First-principles data

a-Ga-Zn-O (cation ratio Ga:Zn = 1:1), Zn atom (with a share of the trapped electrons; neighbours O at 1.91 and 1.97 Å; nearest metal Ga at 2.41 Å; 2.61 Å from the defect) at interstitial H (charge -1; as a hydroxyl; nearest metals Zn at 2.4 Å, Ga at 2.5 Å, Ga at 2.6 Å, Zn at 2.6 Å and Ga at 2.9 Å) by DFT (r2SCAN) (remark: a learned potential made the glass; metals trap two of the electrons) -> increase in s-electron count within the atomic sphere relative to the same atom without the defect 0.10
a-In-Ga-O (cation ratio In:Ga = 1:5), Ga atom (with a share of the trapped electrons; neighbours O at 1.89, 1.89 and 1.92 Å; nearest metal Ga at 2.45 Å; 2.78 Å from the defect) at interstitial H (charge -1; as a hydroxyl; nearest metals Ga at 2.3 Å, Ga at 2.8 Å, Ga at 2.8 Å, Ga at 2.8 Å and Ga at 3.2 Å) by DFT (r2SCAN) (remark: a learned potential made the glass; the structure isn't a minimum in HSE06; metals trap two of the electrons, and in HSE06 such forms are almost never as stable as charge +1) -> increase in s-electron count within the atomic sphere relative to the same atom without the defect 0.13
a-In–Ga–Zn–O with cation ratio In:Ga:Zn = 2:3:1, In atom (with a share of the trapped electrons; neighbours O at 2.31, 2.39, 2.41 and 2.45 Å; nearest metal Ga at 3.32 Å; 2.78 Å from the defect) at interstitial H (charge -1; as a hydroxyl; nearest metals Zn at 2.4 Å, Ga at 2.6 Å, In at 2.7 Å, In at 2.8 Å and Ga at 3.0 Å) by DFT (r2SCAN) (remark: a learned potential made the glass; it may ionize in a larger cell; metals trap two of the electrons, and in HSE06 such forms are almost never as stable as charge +1) -> increase in s-electron count within the atomic sphere relative to the same atom without the defect 0.33
a-In2O3, In atom (with a share of the trapped electrons; neighbours O at 2.06, 2.15, 2.28 and 2.52 Å; nearest metal In at 2.83 Å; 3.98 Å from the defect) at interstitial H (charge -1; as a hydroxyl; nearest metals In at 2.6 Å, In at 2.7 Å, In at 2.9 Å, In at 3.2 Å and In at 3.2 Å) by DFT (r2SCAN) (remark: a learned potential made the glass; metals trap two of the electrons, and in HSE06 such forms are almost never as stable as charge +1; includes a lasting rearrangement of the glass) -> increase in s-electron count within the atomic sphere relative to the same atom without the defect 0.14
a-In-Ga-O (cation ratio In:Ga = 1:2), In atom (with a share of the trapped electrons; neighbours O at 2.09, 2.13, 2.17 and 2.32 Å; nearest metal Ga at 2.59 Å; 1.65 Å from the defect) at an O vacancy (charge 0; the missing O was bonded to 3 In and 1 Ga; nearest metals In at 1.7 Å, Ga at 2.1 Å, In at 2.3 Å, In at 2.4 Å and Ga at 3.0 Å) by DFT (r2SCAN) (remark: a learned potential made the glass) -> increase in s-electron count within the atomic sphere relative to the same atom without the defect 0.11
amorphous In-Ga-Zn oxide (In:Ga:Zn = 1:3:6), In atom (with a share of the trapped electrons; neighbours O at 2.18, 2.19, 2.22 and 2.41 Å; nearest metal Zn at 2.59 Å; 2.67 Å from the defect) at interstitial H (charge -1; as a hydroxyl; nearest metals Zn at 2.4 Å, Zn at 2.4 Å, Ga at 2.6 Å, In at 2.7 Å and Ga at 3.0 Å) by DFT (r2SCAN) (remark: a learned potential made the glass; metals trap two of the electrons, and in HSE06 such forms are almost never as stable as charge +1; includes a lasting rearrangement of the glass) -> increase in s-electron count within the atomic sphere relative to the same atom without the defect 0.15
a-In-Ga-O (cation ratio In:Ga = 2:1), In atom (with a share of the trapped electrons; neighbours O at 2.12, 2.21, 2.26, 2.31 and 2.48 Å; nearest metal Ga at 2.77 Å; 2.0 Å from the defect) at an O vacancy (charge 0; the missing O was bonded to 2 In and 1 Ga; nearest metals Ga at 1.6 Å, In at 2.0 Å, In at 2.6 Å, In at 3.1 Å and In at 3.4 Å) by DFT (r2SCAN) (remark: a learned potential made the glass) -> increase in s-electron count within the atomic sphere relative to the same atom without the defect 0.09
amorphous In-Zn oxide (In:Zn = 1:5), Zn atom (with a share of the trapped electrons; neighbours O at 1.95, 1.95 and 2.07 Å; nearest metal In at 2.68 Å; 1.95 Å from the defect) at an O vacancy (charge 0; the missing O was bonded to 2 In and 2 Zn; nearest metals In at 1.2 Å, Zn at 2.0 Å, In at 2.5 Å, Zn at 2.7 Å and Zn at 3.6 Å) by DFT (r2SCAN) (remark: a learned potential made the glass) -> increase in s-electron count within the atomic sphere relative to the same atom without the defect 0.05